Calculated properties

HSE predicts that Sb substituting for Se (site 2 of 4) in AgBSe2 (P1) (1 in 16) (remark: doubtful: it includes the strain energy of another functional's geometry) has a substitution energy of 2.5 eV.
GGA-PBEsol predicts that Ta on the Ca site (Ta_Ca) in monocalcium aluminate (CaAl₂O₄) (P2₁/m, #11) (1-in-4 replacement) has a substitution energy of 7.2 eV.
PET-MAD-S 1.6 (machine-learned potential) predicts that Sb substituting for As (site 4 of 4) in GaAl4PAs4 (P1) (1 in 12) has a substitution energy of 1.0 eV.
MS-B86bl predicts that Zr on the Zn site (Zr_Zn) in stannite-type CZTS (1-in-4 replacement) (remark: doubtful: it includes the strain energy of another functional's geometry) has a substitution energy of -0.8 eV.
r²SCAN gives Ti on the Co site (Ti_Co) in Co₃Si (P6₃/mmc, #194) (1-in-18 replacement) a substitution energy of -1.0 eV.
HSE predicts that Ga on the Hg site (Ga_Hg) (next to 2 Se and 2 Te) in ordered Mg₀.₂₅Hg₀.₇₅Se₀.₅Te₀.₅ (Pmm2, #25) (1-in-12 replacement) (remark: doubtful: it includes the strain energy of another functional's geometry) has a substitution energy of 0.1 eV.
r2SCAN+rVV10 gives Pt on the Cu site (Pt_Cu) in CuTi₅ (Cmmm, #65) (1-in-6 replacement) a substitution energy of -2.2 eV.
r²SCAN predicts that S on the P site (S_P) (next to 1 B) in Ga₂B₃P₅ (Imm2, #44) (1-in-15 replacement) has a substitution energy of 0.5 eV.
HSE gives Zn on the Li site (Zn_Li) (site 2 of 3) in lithium orthoniobate (Li₃NbO₄) (P2/c, #13) (1-in-12 replacement) a substitution energy of 3.3 eV.
r2SCAN+SOC gives Ga on the Ge site (Ga_Ge) in Rh₃BaGe₂ (Imma, #74) (1-in-12 replacement) (remark: doubtful: it includes the strain energy of another functional's geometry) a substitution energy of 0.1 eV.
SevenNet-l3i5 (machine-learned potential) gives P on the O site (P_O) in palladinite (palladium oxide) (1-in-16 replacement) a substitution energy of 1.2 eV.
r2SCAN+D3(BJ) predicts that Ba on the Ca site (Ba_Ca) (site 2 of 2) in two-layer pseudowollastonite (calcium metasilicate) (1-in-6 replacement) has a substitution energy of 0.7 eV.